Q: What does optB88-vdW on rev-vdW-DF2 geometries give for an ordered monolayer of the amine C18H39N (R-NH2 → RNH2*, R = octadecyl) on clean β-Ga2O3(010) (1.46 molecules per nm², 1 per cell) (remark: not checked against measurements; the uncoated surface has a lower, rebuilt form)?
A: The reaction energy per molecule (from the uncoated surface and the gas, negative if favourable) is -4.00 eV.

Q: What does optB88-vdW on rev-vdW-DF2 geometries give for an ordered monolayer of the phosphonic acid C11H26NO3P (R-PO(OH)2 → RPO3H* + ½ H2, R = 11-aminoundecyl) on (111) face of bare nickel (3.85 molecules per nm², 1 per cell) (remark: not checked against measurements)?
A: The reaction energy per molecule (from the uncoated surface and the gas, negative if favourable) is -2.86 eV.

Q: What does rev-vdW-DF2 give for an ordered monolayer of the carboxylic acid C11H5F17O2 (R-COOH → RCOO* + ½ H2, R = 1H,1H,2H,2H-perfluorodecyl) on (111) face of bare aluminum (3.63 molecules per nm², 1 per cell) (remark: not checked against measurements; a thicker slab binds a little more weakly)?
A: The reaction energy per molecule (from the uncoated surface and the gas, negative if favourable) is -2.40 eV and the reaction energy per area (from the uncoated surface and the gas, negative if favourable) is -8.7 eV/nm².

Q: What does r2SCAN+rVV10 on rev-vdW-DF2 geometries give for an ordered monolayer of the carboxylic acid C12H25NO2 (R-COOH → RCOO* + ½ H2, R = 11-aminoundecyl) on bare TiN(100) surface (3.2 molecules per nm², 2 per cell) (remark: not checked against measurements)?
A: The reaction energy per molecule (from the uncoated surface and the gas, negative if favourable) is -3.44 eV and the work function of the uncoated surface is 2.79 eV.

Task: estimate the optB88-vdW on rev-vdW-DF2 geometries result for an ordered monolayer of the thiol C12H23F3S (R-SH → RS* + ½ H2, R = 12,12,12-trifluorododecyl) on bare NiAl(110) surface (2.89 molecules per nm², 1 per cell) (remark: not checked against measurements).
Answer: reaction energy per molecule (from the uncoated surface and the gas, negative if favourable) -2.58 eV

Task: estimate the rev-vdW-DF2 result for an ordered monolayer of the phosphonic acid C18H39O3P (R-PO(OH)2 → RPO3H* + H*, R = octadecyl, H* on a surface anion) on bare tetragonal SrTiO3(001), SrO-ended (2.2 molecules per nm², 2 per cell) (remark: not checked against measurements; protons moved, so the layer isn't quite the equation's product; includes a rearrangement of the surface).
Answer: reaction energy per molecule (from the uncoated surface and the gas, negative if favourable) -4.64 eV and reaction energy per area (from the uncoated surface and the gas, negative if favourable) -10.2 eV/nm²

Task: estimate the rev-vdW-DF2 result for an ordered monolayer of the phosphonic acid C4H11O3P (R-PO(OH)2 → RPO3* + H2, R = butyl) on bare Au(111) (3.43 molecules per nm², 1 per cell) (remark: not checked against measurements; without the herringbone reconstruction).
Answer: reaction energy per molecule (from the uncoated surface and the gas, negative if favourable) 0.89 eV, reaction energy per area (from the uncoated surface and the gas, negative if favourable) 3.0 eV/nm² and work function of the uncoated surface 5.46 eV

Task: estimate the optB88-vdW on rev-vdW-DF2 geometries result for an ordered monolayer of the thiol C11H24S (R-SH → RS* + ½ H2, R = undecyl) on bare RuAl(110) surface (3.99 molecules per nm², 1 per cell) (remark: not checked against measurements; r2SCAN+rVV10's magnetism here may be an artefact).
Answer: reaction energy per molecule (from the uncoated surface and the gas, negative if favourable) -3.30 eV

Q: What does BEEF-vdW on rev-vdW-DF2 geometries give for an ordered monolayer of the carboxylic acid C5H10O2 (R-COOH → RCOO* + H*, R = butyl, H* on a surface anion) on bare GaN(10-10) surface (3.04 molecules per nm², 1 per cell) (remark: not checked against measurements)?
A: The reaction energy per molecule (from the uncoated surface and the gas, negative if favourable) is -3.38 eV.

Q: What does rev-vdW-DF2 give for an ordered monolayer of the phosphonic acid C6H7O3P (R-PO(OH)2 → RPO3H* + H*, R = phenyl, H* on a surface anion) on bare ZnO(10-10) in the wurtzite structure (2.39 molecules per nm², 2 per cell) (remark: not checked against measurements; protons moved, so the layer isn't quite the equation's product)?
A: The reaction energy per molecule (from the uncoated surface and the gas, negative if favourable) is -3.55 eV and the reaction energy per area (from the uncoated surface and the gas, negative if favourable) is -8.5 eV/nm².

Q: What does optB88-vdW on rev-vdW-DF2 geometries give for an ordered monolayer of the alkene C6H12 (C-H* + R-CH=CH2 → C-CH2CH2R*, R = butyl) on diamond(111) with complete H termination of the top C atoms, one H each (3.65 molecules per nm², 1 per cell) (remark: not checked against measurements)?
A: The reaction energy per molecule (from the uncoated surface and the gas, negative if favourable) is -0.72 eV.

Q: What does r2SCAN+rVV10 on rev-vdW-DF2 geometries give for an ordered monolayer of the sulfonic acid C10H5F17O3S (R-SO3H → RSO3* + H*, R = 1H,1H,2H,2H-perfluorodecyl, H* on a surface anion) on adsorbate-free rutile-type TiO2(110) (2.09 molecules per nm², 2 per cell) (remark: not checked against measurements; sensitive to the slab's thickness)?
A: The reaction energy per molecule (from the uncoated surface and the gas, negative if favourable) is -3.33 eV.

Q: What does rev-vdW-DF2 give for an ordered monolayer of the carboxylic acid C13H26O2 (R-COOH → RCOO* + H*, R = dodecyl, H* on a surface anion) on bare AlN(10-10) surface (3.24 molecules per nm², 1 per cell) (remark: not checked against measurements)?
A: The reaction energy per molecule (from the uncoated surface and the gas, negative if favourable) is -5.43 eV and the reaction energy per area (from the uncoated surface and the gas, negative if favourable) is -17.6 eV/nm².

Task: estimate the optB88-vdW on rev-vdW-DF2 geometries result for an ordered monolayer of the amine C18H39N (R-NH2 → RNH2*, R = octadecyl) on (110) face of bare copper (4.46 molecules per nm², 2 per cell) (remark: not checked against measurements; a thicker slab binds a little more weakly).
Answer: reaction energy per molecule (from the uncoated surface and the gas, negative if favourable) -2.88 eV

Task: estimate the rev-vdW-DF2 result for an ordered monolayer of the thiol C6H6S (R-SH → RS* + H*, R = phenyl, H* on a surface anion) on bare MgO(100) surface (3.25 molecules per nm², 2 per cell) (remark: not checked against measurements; protons moved, so the layer isn't quite the equation's product).
Answer: reaction energy per molecule (from the uncoated surface and the gas, negative if favourable) -0.86 eV and reaction energy per area (from the uncoated surface and the gas, negative if favourable) -2.8 eV/nm²

Q: What does r2SCAN+rVV10 on rev-vdW-DF2 geometries give for an ordered monolayer of the phosphonic acid C4H11O3P (R-PO(OH)2 → RPO3H* + ½ H2, R = butyl) on bare Rh(111) (4.6 molecules per nm², 2 per cell) (remark: not checked against measurements)?
A: The reaction energy per molecule (from the uncoated surface and the gas, negative if favourable) is -2.00 eV and the work function of the uncoated surface is 5.25 eV.

Q: What does r2SCAN+rVV10 on rev-vdW-DF2 geometries give for an ordered monolayer of the carboxylic acid C7H6O2 (R-COOH → RCOO* + ½ H2, R = phenyl) on bare Ag(111) (3.47 molecules per nm², 1 per cell) (remark: not checked against measurements)?
A: The reaction energy per molecule (from the uncoated surface and the gas, negative if favourable) is -0.72 eV and the work function of the uncoated surface is 4.51 eV.

Q: What does BEEF-vdW on rev-vdW-DF2 geometries give for an ordered monolayer of the phosphonic acid C6H2F5O3P (R-PO(OH)2 → RPO3H* + H*, R = pentafluorophenyl, H* on a surface anion) on adsorbate-free monoclinic HfO2(001) surface (1.9 molecules per nm², 1 per cell) (remark: not checked against measurements; the surface may rebuild to a lower form; protons moved, so the layer isn't quite the equation's product; includes a rearrangement of the surface; the reference surface relaxed to a lower form)?
A: The reaction energy per molecule (from the uncoated surface and the gas, negative if favourable) is -3.69 eV.

Q: What does rev-vdW-DF2 give for an ordered monolayer of the carboxylic acid C3H6O2 (R-COOH → RCOO* + ½ H2, R = ethyl) on (111) face of bare iridium (5.24 molecules per nm², 1 per cell) (remark: not checked against measurements; a thicker slab probably binds a little more strongly)?
A: The reaction energy per molecule (from the uncoated surface and the gas, negative if favourable) is -0.95 eV and the reaction energy per area (from the uncoated surface and the gas, negative if favourable) is -5.0 eV/nm².

Task: estimate the rev-vdW-DF2 result for an ordered monolayer of the amine C12H27N (R-NH2 → RNH2*, R = dodecyl) on (0001) face of bare titanium (5.39 molecules per nm², 2 per cell) (remark: not checked against measurements; r2SCAN+rVV10's magnetism here may be an artefact; without spin, though the layer may be magnetic).
Answer: reaction energy per molecule (from the uncoated surface and the gas, negative if favourable) -1.87 eV and reaction energy per area (from the uncoated surface and the gas, negative if favourable) -10.1 eV/nm²

Task: estimate the BEEF-vdW on rev-vdW-DF2 geometries result for an ordered monolayer of the thiol C11H25NS (R-SH → RS* + ½ H2, R = 11-aminoundecyl) on (110) face of bare molybdenum (4.09 molecules per nm², 2 per cell) (remark: not checked against measurements).
Answer: reaction energy per molecule (from the uncoated surface and the gas, negative if favourable) -2.97 eV and work function of the uncoated surface 4.80 eV

Q: What does r2SCAN+rVV10 on rev-vdW-DF2 geometries give for an ordered monolayer of the thiol C11H24OS (R-SH → RS* + ½ H2, R = 11-hydroxyundecyl) on (110) face of bare tantalum (5.21 molecules per nm², 2 per cell) (remark: not checked against measurements)?
A: The reaction energy per molecule (from the uncoated surface and the gas, negative if favourable) is -3.91 eV and the work function of the uncoated surface is 5.02 eV.

Task: estimate the optB88-vdW on rev-vdW-DF2 geometries result for an ordered monolayer of the thiol C6H6S (R-SH → RS* + H*, R = phenyl, H* on a surface anion) on bare hexagonal La2O3(0001) (4.99 molecules per nm², 2 per cell) (remark: not checked against measurements; includes a rearrangement of the surface).
Answer: reaction energy per molecule (from the uncoated surface and the gas, negative if favourable) -1.46 eV

Task: estimate the BEEF-vdW on rev-vdW-DF2 geometries result for an ordered monolayer of the amine C8H19N (R-NH2 → RNH2*, R = octyl) on (111) face of bare platinum (5 molecules per nm², 1 per cell) (remark: not checked against measurements).
Answer: reaction energy per molecule (from the uncoated surface and the gas, negative if favourable) -0.93 eV and work function of the uncoated surface 5.92 eV

Task: estimate the rev-vdW-DF2 result for an ordered monolayer of the alkyne C12H5F17 (R-C≡CH → RCC* + ½ H2, R = 1H,1H,2H,2H-perfluorodecyl) on (0001) face of bare cobalt (2.72 molecules per nm², 1 per cell) (remark: not checked against measurements).
Answer: reaction energy per molecule (from the uncoated surface and the gas, negative if favourable) -2.83 eV, reaction energy per area (from the uncoated surface and the gas, negative if favourable) -7.7 eV/nm² and work function of the uncoated surface 5.23 eV

Task: estimate the rev-vdW-DF2 result for an ordered monolayer of the sulfonic acid C18H38O3S (R-SO3H → RSO3* + H*, R = octadecyl, H* on a surface anion) on bare rutile SnO2(110) (4.66 molecules per nm², 2 per cell) (remark: not checked against measurements; sensitive to the slab's thickness; not every molecule is bonded to the surface).
Answer: reaction energy per molecule (from the uncoated surface and the gas, negative if favourable) -3.54 eV and reaction energy per area (from the uncoated surface and the gas, negative if favourable) -16.5 eV/nm²

Task: estimate the rev-vdW-DF2 result for an ordered monolayer of the carboxylic acid C13H23F3O2 (R-COOH → RCOO* + ½ H2, R = 12,12,12-trifluorododecyl) on (110) face of bare tungsten (4.04 molecules per nm², 2 per cell) (remark: not checked against measurements; a carboxylate has bent over, and binds through its carbon too).
Answer: reaction energy per molecule (from the uncoated surface and the gas, negative if favourable) -3.10 eV and reaction energy per area (from the uncoated surface and the gas, negative if favourable) -12.5 eV/nm²

Task: estimate the BEEF-vdW on rev-vdW-DF2 geometries result for an ordered monolayer of the silanetriol C7H10O3Si (O-H* + R-Si(OH)3 → O-Si(OH)2R* + H2O, R = benzyl) on α-quartz SiO2(0001) surface with a geminal silanol density of 9.7 nm⁻² (4.87 molecules per nm², 2 per cell) (remark: not checked against measurements; the silanes aren't cross-linked; includes a rearrangement of the surface).
Answer: reaction energy per molecule (from the uncoated surface and the gas, negative if favourable) -0.22 eV